DFT results

AlCoFe2 (P4/mmm, #123), (110) slab, 7.7 Å thick film by EAM (force field) => surface formation energy 1.56 J/m²
CHf4N (Cmmm, #65), (100) slab, 7.6 Å thick film by DFT (LDA) => surface formation energy 2.88 J/m²
MnP-type NiSi (Pnma, #62), (001) slab, 13.8 Å thick film by DFT-r2SCAN (remark: doubtful: it includes the strain energy of another functional's geometry) => surface formation energy 2.05 J/m²
cubic AlSb, (110) slab, 10.9 Å thick film by PET-MAD-S 1.6 (machine-learned potential) => surface formation energy 0.67 J/m²